DFT results

gas-phase DEA channel SiCl<sub>2</sub>(thf) + e⁻ → SiCl<sub>2</sub>⁻ + THF, thf: tetrahydrofuran | ωB97M-V//ωB97X-D3(BJ) (remark: not checked against measurements) | thermochemical onset at 0 K: -0.27 eV
fluorinated wurtzite ZnO (10-10) surface with an F coverage of 11.9 nm⁻², reaction Zn* + 2 F* + 2 Hdmae(g) → Zn vacancy + Zn(dmae)2(g) + 2 HF(g) (dmae = 2-dimethylaminoethoxide) at a top Zn atom (originally bonded to 4 F and 1 O), 1.34 nm² supercell | RPBE//r²SCAN+rVV10 (remark: r2SCAN+rVV10 missed its lab check on which materials etch; the surface is metastable, as it has a lower form) | energy change of the overall reaction per etched atom: 1.74 eV
4H-SiC in P63mc, interstitial H next to interstitial H, 4H polytype, charge 0, atom: C with 4 Si at 1.87 to 1.92 Å, 2.0 Å from the defect | PBEsol ΔSCF on r²SCAN geometries (remark: such values missed their lab check) | carbon 1s core-electron binding energy minus its value at the same site in the defect-free lattice: 0.07 eV | C 1s BE shift referenced to the mean over C sites in the pristine host: 0.05 eV
Si(111) with one H on each top Si atom, etch step (*Si)SiF3 + H2O(g) → *SiH + SiF3(OH)(g) (H2O breaking the last Si-Si back bond; once the site has reacted with 2 HF), 1.15 nm² supercell | rev-vdW-DF2//r²SCAN+rVV10 (remark: not checked against measurements) | E<sub>ads</sub> of the reactant prior to reaction (more negative = stronger binding): -0.19 eV | ΔE (separated reactants → separated products): -1.25 eV | energy of reaction from the isolated reactants to the adsorbed products, without desorption: -1.58 eV | energy of the desorbed gaseous product relative to its adsorbed state: 0.33 eV